Calculated properties

compound, symmetry, case, theory, remark, substitution energy [eV]
SnS2, R-3m, "Si substituting for Sn (site 1 of 2), 1 in 12", SCAN+rVV10, doubtful: it includes the strain energy of another functional's geometry, 0.0
Ti₅RuFe₄, P4/mmm, "Hf substitutional on Ti (Hf_Ti) (site 1 of 3), site fraction 1/20", DFT (PBEsol), -, 0.4
Sr₃SbO₆, R3̄, "Y substitutional on Sr (Y_Sr) (site 1 of 2), site fraction 1/12", DFT (PBEsol), -, -4.5
Y2ScInN4, C2/m, "Sn substituting for In, 1 in 4", HSE06 hybrid DFT, -, 1.2
cadmium diarsenide (CdAs₂), I4₁22, "Mg substitutional on Cd (Mg_Cd), site fraction 1/8", r²SCAN+rVV10, -, -0.8
MgLaRhSi₂, I4̄m2, "Zn substitutional on Si (Zn_Si), site fraction 1/10", DFT (PBEsol), -, 1.3
TiTa₂Nb₅C₄, P3m1, "Sc substitutional on Ti (Sc_Ti), site fraction 1/4", r²SCAN+rVV10, doubtful: it includes the strain energy of another functional's geometry, 0.8
Fe4TiSi3, P4/mmm, "P substituting for Si (site 1 of 3), 1 in 12", r²SCAN+rVV10, -, 1.1